DFT results

## Si4CGe3 in Pm, neutral missing C atom (v(C)) (site 1 of 2), 32-atom cell, chemical potentials of the pure elements
AM05 results
remark: doubtful: it includes the strain energy of another functional's geometry
energy of formation: -0.2 eV

## YSc intermetallic in P-6m2, neutral missing Sc atom (v(Sc)), Y-rich chemical potentials, 36 atoms per supercell, biaxial ε∥ = -2.4% in (0001)
DFT-PBEsol results
energy of formation: 1.8 eV

## Li4Co3OF8 in Cm, neutral F vacancy (site 6 of 8), 48-atom cell, from the pure elements
DFT-r2SCAN results
remark: doubtful: it includes the strain energy of another functional's geometry
energy of formation: 5.2 eV

## strontium titanium tantalum oxide (Sr2TiTaO6) in P4/mmm, neutral missing O atom (v(O)) (next to 1 Ta and 1 Ti), 30-atom cell, chemical potentials of the pure elements
DFT-r2SCAN results
energy of formation: 6.8 eV

## FeB-type hafnium monosilicide, neutral missing Si atom (v(Si)), Hf-rich case, periodic cell with 32 atoms
DFT-r2SCAN results
energy of formation: 1.0 eV

## anatase hafnium(IV) oxide, neutral missing O atom (v(O)), Hf-rich case, periodic cell with 30 atoms
DFT-PBE results
remark: doubtful: it includes the strain energy of another functional's geometry
energy of formation: 1.3 eV

## MoSiC2 in P63mc, neutral interstitial C (C(i)), 32-atom cell, chemical potentials of the pure elements
MACE-MPA-0 (machine-learned potential) results
energy of formation: 2.3 eV

## Hf3GeO8 in P-43m, neutral H at an interstitial site (H(i)), 24-atom cell, chemical potentials of the pure elements
DFT-PBE results
energy of formation: 3.6 eV